Simulation summary

Task: estimate the r2SCAN+SOC result for Hf₂Ti₃Si₄ (P2₁/c, #14).
Answer: N(E) within ~0.4 eV of EF 0.556 states/eV per atom